Computed values

| crystal | space group | system | theory | remark | result |
|---|---|---|---|---|---|
| rhombohedral Au1 Ga2 Sc4 Zn1 | R-3m, #166 | Cu incorporated on the Zn sublattice (CuZn), on 1 of 4 sublattice sites | hybrid DFT (HSE06) | doubtful | DOS within ~0.4 eV of E<sub>F</sub> 0.436 states/eV per atom |
| Ga7P4As3 | Cm | - | hybrid DFT (HSE06) | - | computed largest gap near E<sub>F</sub> 1.974 eV; computed E<sub>gap</sub> (HOMO-LUMO) 1.974 eV |
| tetragonal Ir1 La1 N1 Si1 | P4/nmm, #129 | Sb incorporated on the Ir sublattice (SbIr), on 1 of 8 sublattice sites | DFT (r2SCAN) | - | DOS within ~0.4 eV of E<sub>F</sub> 0.304 states/eV per atom |
| L12 TaRh<sub>3</sub> | Pm-3m, #221 | Fe incorporated on the Ta sublattice (FeTa), on 1 of 8 sublattice sites | r2SCAN+rVV10 | - | substitution energy 2.35 eV |
| rhombohedral Ag1 Al7 | R-3m, #166 | (11-20) slab, 7.2-Å-thick slab | hybrid DFT (HSE06) | - | DOS within ~0.2 eV of E<sub>F</sub> 0.326 states/eV per atom |
| Ge2Si | P31m | Mn substituting for Si, 1 in 12 | DFT (r2SCAN) | doubtful: the moment doesn't fit the electron count, so bands are partly filled on this k-mesh | net spin magnetic moment per cell 3.5 μ_B; maximum atom-resolved spin moment 3.727 μ_B |
| cubic BaSi<sub>2</sub> (barium silicide) | P4<sub>3</sub>32, #212 | (001) slab, 15.0-Å-thick slab | DFT (r2SCAN) | doubtful | work function 3.05 eV |
| orthorhombic Mg5 Sb1 | Cmmm, #65 | - | DFT (PBEsol) | - | heat of formation -0.11 eV atom⁻¹ |